First-principles data

At the transition-state theory with Eckart tunneling on PBE0-D3(BJ)//ωB97X-D3(BJ) level, the gas-phase protolysis Co(CH2CHCH2)(CO)3 + HN(CH3)2 → Co(N(CH3)2)(CO)3 + CH3CHCH2 (remark: the same calculation in ωB97M-V missed its lab check on rates; needs a change of spin, so may be far slower) shows a log10 k (k in cm³ molecule⁻¹ s⁻¹, 100 °C, triplet path, high-pressure limit) of -29.0, a log10 k (k in cm³ molecule⁻¹ s⁻¹, 200 °C, triplet path, high-pressure limit) of -25.7, a log10 k (k in cm³ molecule⁻¹ s⁻¹, 300 °C, triplet path, high-pressure limit) of -23.5 and a log10 k (k in cm³ molecule⁻¹ s⁻¹, 400 °C, triplet path, high-pressure limit) of -21.9. At the rev-vdW-DF2 level, SiF-covered Ir(100) (1.19 nm² surface supercell) (remark: lies above a mixture of thinner and denser layers in rev-vdW-DF2) shows an adsorbate formation energy, averaged over all adsorbates at 2.5/nm², with respect to HF(g), SiH4(g) and H2(g) of -4.20 eV. At the r2SCAN+rVV10 level, the PtSSe-on-PtSe2 bilayer, AbC BcA stacked, with the PtSSe layer ordered S-Pt-Se upward (bottom-up stacking notation, uppercase anions, strained into a commensurate 1×1 cell) (remark: not checked against measurements) shows a stacking energy relative to AbC AbC of 31.06 meV per unit cell, a perpendicular distance between facing atomic planes of neighbouring layers of 3.070 Å, an electrostatic potential offset between vacuum plateaus (top minus bottom) of 556.2 mV, a rigid-layer shear (C) mode frequency of 12.9 cm^-1, a rigid-layer compressional mode frequency of 27.4 cm^-1 and an areal density of electrons transferred from the bottom to the top layer of 5.22 ×10¹² cm⁻². At the r2SCAN+rVV10//rev-vdW-DF2 level, SiH2Cl2/Cl-covered δ-Ni2Si(100) (b < a < c, Ni-terminated, 5.7 Cl/nm²) (1.05 nm² surface supercell) (remark: the same calculation in rev-vdW-DF2 missed its lab check on clean surfaces; the layer rearranges into a higher form than its reference, and a lower one may exist; it may split as it lands) shows a ΔΔE_ads vs. clean surface (positive = weaker binding) of 0.55 eV. At the DFT (PBEsol) level, the band of the symmetric Hf-O stretch of O bonded to two Al and Hf (mixed with the skeletal bend at Al bonded to six O; bend of OH bonded to two Al and Hf; one mode per cell) at the reacting site before the step O-H* + (O)2HfCl2* → (O)3HfCl* + HCl (earlier: HfCl4 binds at O-H and loses Cl as HCl, then the grafted group loses Cl as HCl to another O-H) on hydroxyl-terminated α-Al2O3(0001) (15.3 μ-OH/nm²) (1.4 nm² supercell) (remark: such values missed their lab check in r2SCAN+rVV10) shows a ν̃_harm of 849 cm^-1. According to r2SCAN+rVV10, a Si dangling bond (backed by three Si) near the interface of SiO2 on Si(001) (model 3) (0.8 Å into the Si from interface 2, total charge 0, reaction: Si• + NH3 → Si-NH2 + H) (remark: one path at one site in one model; the bonds that change differ from those named; the released atom ends up bonded, not free; the products have a lower arrangement; not checked against measurements) has a final-state energy relative to the isolated neutral dangling bond and gas-phase NH3 of 0.19 eV. At the r2SCAN molecular dynamics level, the recoil ejection of Hf from the surface of hydroxylated monoclinic HfO2(001), with 7.6 bridging OH per nm², then modified (OH replaced by F: 5.7 per nm²) (kick along the outward normal to the Hf atom, which has 4 Hf-O and 2 Hf-F bonds to the surface and lies 1.16 Å below the highest atom, 1.06 nm² cell at 0 K, one trajectory after a recoil of 21.52 eV, the departing fragment being the kicked atoms with any ligands that hung on them, less any that have broken away) (remark: may be off, as the trajectory didn't conserve energy well) shows a normal kinetic energy of the departing fragment at 11.8 fs of 18.91 eV, a normal kinetic energy of the departing fragment at 22.3 fs of 15.99 eV, a normal kinetic energy of the departing fragment at 35.8 fs of 12.91 eV, a normal kinetic energy of the departing fragment at 49.3 fs of 10.43 eV, a normal kinetic energy of the departing fragment at 65.8 fs of 7.53 eV and a normal kinetic energy of the departing fragment at 85.3 fs of 4.13 eV. At the B3LYP-D4/C-PCM level, the solute ScCl2(H2O)-OSc(OH)2(H2O) in liquid H2O (unreacted, with the bond to be attacked shown as a dash) shows an internuclear distance of the scissile Sc–O bond to the leaving group of 2.020 Å. According to rev-vdW-DF2//r2SCAN+rVV10, the removal of one surface atom as Ti(g) on rearranged form of bare C54-TiSi2(001), after adsorbing 3.8 N per nm² (1.57 nm² cell) (remark: not checked against measurements; a rebuilt layer, which a real surface needn't reach; an upper bound) has an energy cost of removal at the easiest site found, with any ligands abstracted from the surface of 7.98 eV. At the HSE06 on r2SCAN geometries level, the recoil ejection of Cl from the surface of amorphous SiO2 bearing OH, reconstructed and then loaded with 2.8 HCl per square nanometre (kick along the outward normal to the Cl atom, which has no covalent bonds to the surface and lies 0.25 Å below the highest atom, 1.45 nm² cell at 0 K) (remark: not checked against measurements; it's an ion on the surface but leaves neutral, so this includes moving an electron; a learned potential made the glass) shows a single-point removal energy of neutral Cl with no geometry optimization of 5.66 eV. According to r2SCAN meta-GGA, the V_B–Cl complex in titanium diboride (space group P6/mmm, No. 191) (remark: not checked against measurements) has a common logarithm of the vacancy content per matrix atom that puts half of the Cl in Cl–vacancy complexes at 100 °C of -87.6, a common logarithm of the vacancy content per matrix atom that puts half of the Cl in Cl–vacancy complexes at 400 °C of -48.8 and a common logarithm of the vacancy content per matrix atom that puts half of the Cl in Cl–vacancy complexes at 800 °C of -30.8. At the r2SCAN+rVV10 with HSE06 band edges level, Mo on Cd's site in Mg3CdTe4 (space group P-43m) (an ordered alloy) shows a ZPL position for hole capture by a center of charge 0 of 1.94 eV, a lattice reorganization energy λ (h⁺ capture, initial q = 0) of 0.21 eV, a mean phonon energy Eph for capture of a hole by the 0 charge state of 29 meV, a lower limit of the Huang-Rhys parameter for hole capture at q = 0 of 7.3, a classical hole capture barrier from the configuration coordinate diagram (initial charge 0) of 3.62 eV and an emission FWHM at 300 K for hole capture in charge state 0 of 0.26 eV. According to PBEsol on r2SCAN geometries, Li in solid solution in hafnium diboride (space group P6/mmm, No. 191) (rich limits from the elemental reference phases or the onset of spontaneous vacancy formation, neglecting secondary compound phases) (remark: not checked against measurements; may not be converged with the cell's size; this route is in doubt) has a Q_int (equilibrium, Hf-rich, from the most stable site) of 4.46 eV and a Q_int (equilibrium, B-rich, from the most stable site) of 7.69 eV. At the harmonic transition-state theory on r2SCAN+rVV10//rev-vdW-DF2 level, the reaction SiH3CH3* → CH3* + SiH3* on Si-terminated tetragonal WSi2(112) precovered with 4.0 N(CH3)2 per nm² (1.24 nm² surface supercell) (remark: the same calculation in rev-vdW-DF2 missed its lab check on clean surfaces' barriers; the barrier may be too low, as DFT didn't follow the whole path) shows a base-10 logarithm of the forward reaction rate constant in s⁻¹ at 200 °C of -5.9, a base-10 logarithm of the forward reaction rate constant in s⁻¹ at 300 °C of -2.6, a base-10 logarithm of the forward reaction rate constant in s⁻¹ at 400 °C of -0.3, a common logarithm of the rate constant of the back reaction in s⁻¹ per site, at 300 °C and unit coverages of -5.9 and a base-10 logarithm of the reaction probability per incident gas molecule at 300 °C, if not blocked by the layer of -15.2. According to PBEsol on HSE06 geometries, Fe on Ga's site next to Zn on Ga's site in β-Ga2O3 (space group C2/m) (charge +1, spin 3/2, on the Ga site with 4 O at a mean 1.84 Å and the Ga site with 6 O at a mean 2.00 Å, about C1 symmetry, nucleus: Ga with 6 O at 1.91 to 2.16 Å, 3.09 Å from the atom with the most spin) (remark: the ground state is unsure; the sign means little, as η is near 1) has a nuclear quadrupole coupling constant (NQCC) of gallium-69 of 19.7 MHz. At the HSE06 hybrid DFT level, a pair made of a silicon-for-gallium substitution and a silicon-for-gallium substitution in zinc-blende gallium monophosphide (space group F-43m, No. 216) (most stable configuration of each charge state) (remark: the pair may not be bound; not checked against measurements) shows an ε(+2/+1) − E_VBM at ΔV/V = -1.5% (hydrostatic) of 1.703 eV, an ε(+2/+1) − E_VBM at ΔV/V = +1.5% (hydrostatic) of 1.720 eV, a charge transition level ε(+2/+1) relative to the VBM at -2% biaxial strain in the (001) plane, most favorable defect orientation of 1.535 eV, a charge transition level ε(+2/+1) relative to the VBM at +2% biaxial strain in the (001) plane, most favorable defect orientation of 1.431 eV, a defect level E(+2/+1) − Ev in the most stable orientation, uniaxially stressed along [110] to -1% strain of 1.629 eV and a defect level E(+2/+1) − Ev in the most stable orientation, uniaxially stressed along [110] to +1% strain of 1.578 eV. At the r2SCAN meta-GGA level, a Ga atom (bonded to 4 O; 3.87 Å from the defect) at interstitial H (charge -1; as a hydroxyl; nearest metals Zn at 2.5 Å, Ga at 2.5 Å, Zn at 2.6 Å, Ga at 2.7 Å and Zn at 2.8 Å) in non-crystalline In–Ga–Zn oxide with [In]:[Ga]:[Zn] = 1:1:2 (remark: such values missed their lab check; a learned potential made the glass; metals trap two of the electrons, and in HSE06 such forms are almost never as stable as charge +1; includes a lasting rearrangement of the glass; the sign means little, as η is near 1) shows a C_Q(⁷¹Ga) of -8.3 MHz and a quadrupolar asymmetry parameter ηQ of 0.97. At the ωB97M-V/SMD//B3LYP-D4 with no outer waters level, the conversion of [MoO3(OH)]⁻ and C6H6O3 into [MoO3(C6H5O3)(H2O)]⁻ in water (ligand, in any protonation state: maltolate) (remark: not checked against measurements, and ωB97M-V/SMD's mean absolute error on binding constants is 9.3 log units) shows a logarithmic equilibrium constant log K at 25 °C of -1.6 and a standard Gibbs energy of reaction (ΔrG°) at 25 °C of 9.0 kJ mol⁻¹. At the DFT (PBEsol) level, interfacial diffusion of Mo at the Cu(111)/β-Si3N4(0001) coincidence interface (9:1 supercell match, relative rotation 0°, with the strain (-0.3% and -0.3%) applied to Si3N4) (remark: the same calculation in r2SCAN missed its lab check; an idealized interface) shows an excess energy of Mo on a substitutional site over the most favorable Mo configuration there of 0.00 eV, a relative energy of the substitutional Mo–vacancy pair on Cu sites, referenced to the most stable Mo state there of 0.54 eV and an E(Mo interstitial or interstitialcy) − E(most stable Mo state there) of 0.41 eV. At the r2SCAN+rVV10 level, Sc/Mo co-doped tetragonal HfO2 (P42/nmc) with 6.25% Sc and 3.12% Mo on the cation sites (relaxed lattice parameters and positions (zero stress), one Hf29Sc2MoO64 SQS, no configurational averaging) shows a mean Bader net atomic charge on scandium of 2.14 e, a mean Bader net atomic charge on hafnium of 2.74 e, a mean Bader net atomic charge on molybdenum of 2.81 e and a mean Bader net atomic charge on oxygen of -1.35 e. At the r2SCAN+rVV10//rev-vdW-DF2 level, Al(CH3)3 adsorbed on the Al-terminated Al3Ti(110) surface pre-covered by 10.0 Cl nm⁻² (1.4 nm² surface supercell) (remark: the same calculation in rev-vdW-DF2 missed its lab check on clean surfaces; the surface itself rearranges; the layer has a lower arrangement that the search missed; may include a further rebuilding of the surface) shows an adsorbate binding energy (negative = attractive) of -0.58 eV. According to LAK with a full core hole on r2SCAN geometries, an O atom (neighbours Ga at 1.86 Å (which has 4 O), Zn at 1.96 Å (4 O), Zn at 2.05 Å (4 O), In at 2.26 Å (6 O)) in amorphous In-Ga-Zn oxide (In:Ga:Zn = 2:1:3) (defect-free, quenched sample 3, 1 eV broadening, energy scale calibrated to ZnO's measured peak) (remark: such values missed their lab check; a learned potential made the glass) has an O K-edge onset energy (σ = 0.25 Mb) of 532.41 eV, a centroid energy of the O K-edge absorption spectrum between 528 and 548 eV of 538.56 eV, a X-ray absorption peak energy Ep (O K edge, 1st of 3 peaks) of 534.3 eV, a photon energy of O K-edge absorption peak 2 of 3 of 537.8 eV and an energy position of peak 3 of 3 in the O K-edge absorption spectrum of 540.6 eV. According to r2SCAN+rVV10, P at the coincidence interface of Cu(111) with two sheets of graphene (most stable site, one solute atom per 0.66 nm², matched at 12:13 surface cells, rotated by 16.1°, graphene strained by -1.5% and -1.5%) (remark: an idealized interface, with no sites tried inside the graphene) has a distance from the P solute to the nearest Cu atom of 2.49 Å, a distance from the P solute to the nearest C atom of 3.35 Å, a Bader charge on the P solute atom of -0.60 e, a Hirshfeld magnetic moment on the P solute atom of 0.00 μ_B and a V_Vor(P solute) of 14.1 Å³. At the HISS + one-dimensional multiphonon theory with HSE06 coupling level, a pair made of a germanium-for-silicon substitution and the silicon vacancy in 4H-carborundum (Si(h)–Si(h) pair, M = 3 μB (q = -1), M = 2 μB (q = -2), metastable at q = -2) (remark: the spin is unsure; the pair isn't bound at some charges; from an extrapolated curve; such values missed their lab check badly, and real capture can be far faster) shows a direct multiphonon electron capture cross-section at 300 K, charge state -1 of 2.7e-18 cm².